Calculated properties

Au2HgF8 [No. 124] / r2SCAN / elastic constant C11 38.6 GPa / elastic constant C12 7.0 GPa / elastic constant C13 19.8 GPa / elastic constant C33 60.2 GPa / elastic constant C44 18.5 GPa / elastic constant C66 15.0 GPa